Calculated properties

Q: What does r2SCAN+U+rVV10 give for rhombohedral CH2CoO3 in R-3?
A: The mean Bader charge (Co) is 1.45 e, the mean Bader charge (H) is 0.34 e, the mean Bader charge (C) is 1.71 e and the mean Bader charge (O) is -1.28 e.

Q: What does r2SCAN give for monoclinic Sc4CN in P2/m?
A: The mean Bader charge (Sc) is 1.16 e and the mean Bader charge (C) is -2.38 e.

Task: estimate the r2SCAN+rVV10 result for monoclinic Cs2AgU2S6 in C2/m.
Answer: mean Bader charge (Cs) 0.82 e, mean Bader charge (Ag) 0.50 e, mean Bader charge (U) 2.16 e and mean Bader charge (S) -1.08 e

Task: estimate the r2SCAN result for La2Pd4GeAs3 in P-4m2.
Answer: mean Bader charge (La) 1.64 e, mean Bader charge (Pd) -0.49 e, mean Bader charge (Ge) 0.02 e and mean Bader charge (As) -0.44 e

Task: estimate the r2SCAN+U result for triclinic ZnV2O4 in P1.
Answer: mean Bader charge (Zn) 1.34 e, mean Bader charge (V) 1.93 e and mean Bader charge (O) -1.30 e

Task: estimate the r2SCAN result for rhombohedral MgTi2Fe8Ga in R3m.
Answer: mean Bader charge (Mg) 1.57 e, mean Bader charge (Ti) 1.27 e, mean Bader charge (Fe) -0.51 e and mean Bader charge (Ga) -0.03 e

Task: estimate the r2SCAN result for tetragonal Fe6CoGe in P4/mmm.
Answer: mean Bader charge (Fe) 0.11 e, mean Bader charge (Co) -0.19 e and mean Bader charge (Ge) -0.45 e

Task: estimate the r2SCAN result for orthorhombic TaV in Cmcm.
Answer: mean Bader charge (Ta) -0.06 e and mean Bader charge (V) 0.06 e

Task: estimate the r2SCAN+rVV10 result for Ca5GeBi2 in Pnma.
Answer: mean Bader charge (Ca) 1.35 e, mean Bader charge (Ge) -2.55 e and mean Bader charge (Bi) -2.10 e

Task: estimate the r2SCAN result for tetragonal Y5Pt2Sb in I4/mcm.
Answer: mean Bader charge (Y) 1.49 e, mean Bader charge (Pt) -2.53 e and mean Bader charge (Sb) -2.19 e

Q: What does r2SCAN+rVV10 give for monoclinic C2H4N4O3S in P21/c?
A: The mean Bader charge (C) is 0.78 e, the mean Bader charge (H) is 0.45 e, the mean Bader charge (O) is -0.58 e, the mean Bader charge (N) is -0.52 e and the mean Bader charge (S) is 0.44 e.

Task: estimate the r2SCAN result for YPdIn in P-62m.
Answer: mean Bader charge (Y) 1.68 e, mean Bader charge (Pd) -1.43 e and mean Bader charge (In) -0.26 e

Q: What does r2SCAN+U give for orthorhombic Ca2Fe2O5 in Pnma?
A: The mean Bader charge (Ca) is 1.59 e, the mean Bader charge (Fe) is 1.82 e and the mean Bader charge (O) is -1.36 e.

Q: What does r2SCAN give for La4Rh2Au in I-42d?
A: The mean Bader charge (La) is 1.27 e, the mean Bader charge (Rh) is -1.77 e and the mean Bader charge (Au) is -1.52 e.

Q: What does r2SCAN give for triclinic WTe3O12 in P-1?
A: The mean Bader charge (W) is 3.25 e, the mean Bader charge (Te) is 3.58 e and the mean Bader charge (O) is -1.17 e.

Task: estimate the r2SCAN result for tetragonal WNi15Al4 in P4/mmm.
Answer: mean Bader charge (W) 0.86 e, mean Bader charge (Ni) -0.60 e and mean Bader charge (Al) 2.02 e

Task: estimate the r2SCAN result for orthorhombic Y2PdSn4 in Amm2.
Answer: mean Bader charge (Y) 1.65 e, mean Bader charge (Pd) -1.11 e and mean Bader charge (Sn) -0.54 e

Task: estimate the r2SCAN+U result for monoclinic MgNi2O4 in Cm.
Answer: mean Bader charge (Mg) 1.75 e, mean Bader charge (Ni) 1.45 e and mean Bader charge (O) -1.16 e

Q: What does r2SCAN give for tetragonal Fe4Rh5Cu in P4/mmm?
A: The mean Bader charge (Fe) is 0.70 e, the mean Bader charge (Rh) is -0.58 e and the mean Bader charge (Cu) is 0.14 e.

Task: estimate the r2SCAN result for tetragonal Sc5Mg2Rh2In in P4/mbm.
Answer: mean Bader charge (Sc) 1.38 e, mean Bader charge (Mg) 0.57 e, mean Bader charge (Rh) -3.00 e and mean Bader charge (In) -2.04 e

Q: What does r2SCAN+U give for orthorhombic Mg11Mn2O13 in Immm?
A: The mean Bader charge (Mg) is 1.74 e, the mean Bader charge (Mn) is 1.46 e and the mean Bader charge (O) is -1.70 e.

Q: What does r2SCAN give for Ba2Au5Ga3 in P-4m2?
A: The mean Bader charge (Ba) is 1.36 e, the mean Bader charge (Au) is -0.59 e and the mean Bader charge (Ga) is 0.07 e.

Q: What does r2SCAN give for tetragonal Ca2Rh4ZnSn3 in P-4m2?
A: The mean Bader charge (Ca) is 1.45 e, the mean Bader charge (Rh) is -0.97 e, the mean Bader charge (Zn) is 0.21 e and the mean Bader charge (Sn) is 0.25 e.

Task: estimate the r2SCAN+rVV10 result for monoclinic Sc2I2Cl in C2/m.
Answer: mean Bader charge (Sc) 1.07 e, mean Bader charge (I) -0.67 e and mean Bader charge (Cl) -0.80 e